Simulation summary

At the r2SCAN level, Re at the symmetric [1-100] tilt grain boundary with (11-21) boundary plane in hcp Ru (energetically preferred site, 0.84 nm² of boundary area per solute atom) shows a nearest Ru neighbor distance of the Re solute of 2.57 Å, a Bader charge of solute Re of 0.34 e and a Voronoi volume of the Re solute of 13.6 Å³.